Calculated properties

- corundum-type indium oxide [R-3c]: HSE06 calculated energy gap 2.7 eV [experimental value: band gap = 3.0 eV (corundum type, approximate)]
- rhombohedral Ca3SiO5 [R3m]: r2SCAN bulk modulus B 109 GPa
- Ag7CuCd4Si4S16 [P1], no spin: r²SCANh D_calc 4.50 g/cm³
- RaSc2O4 [Pnma]: HSE06 calculated energy gap 4.6 eV